DFT results

r2SCAN+rVV10 predicts that one N2 molecule in a-SnO2 (at one cell's bottleneck, in a ring of 6 Sn and 6 O atoms, centred 1.32 Å from the nearest atom of the undisturbed glass, closest contact N to O 2.26 Å, at the transition state) (remark: a learned potential made the glass; bonds of the glass change; for the intact gas, which may also react with the glass; a lower path may be missing) has a total Bader charge of the molecule of -0.15 e, a molecular bond length d of 1.122 angstrom, a maximum atomic displacement of the glass of 1.49 angstrom, a strain energy stored in the glass of 3.20 eV and a residual deformation energy of the host after guest removal of 0.10 eV. r2SCAN+rVV10 predicts that one Cl2 molecule in a-GeS2 (most stable site in a single supercell, center 3.15 Å from the nearest unperturbed host atom, shortest guest–host distance d(Cl–S) = 3.07 Å, static) (remark: a learned potential made the glass; for the intact gas, which may also react with the glass) has a total Bader charge of the molecule of -0.10 e, a molecular bond length d of 2.023 angstrom, a maximum atomic displacement of the glass of 0.24 angstrom and a strain energy stored in the glass of 0.06 eV. r2SCAN+rVV10 predicts that one triplet O2 molecule in a-CaMgSi2O6 (energetically preferred site in one glass model, centered 2.45 Å from the nearest atom of the unperturbed network, closest approach O–O at 2.63 Å, guest at rest) (remark: a learned potential made the glass; the search can miss sites where the gas takes an electron or reacts) has a total Bader charge of the molecule of -0.09 e, a molecular spin population as a fraction of that of the isolated molecule of 0.96, a molecular bond length d of 1.228 angstrom, a maximum atomic displacement of the glass of 0.28 angstrom and a strain energy stored in the glass of 0.13 eV. r2SCAN+rVV10 predicts that one CO molecule in a-As2Se3 (transition state with closest guest–host pair C···As at 2.84 Å, in one cell's bottleneck centred 2.27 Å from the nearest atom of the glass without the guest) (remark: a learned potential made the glass; one of the path's saddles is unconfirmed, so the barrier may be too low; a lower path may be missing) has a total Bader charge of the molecule of -0.14 e, a molecular bond length d of 1.147 angstrom, a maximum atomic displacement of the glass of 1.07 angstrom and a strain energy stored in the glass of 0.43 eV.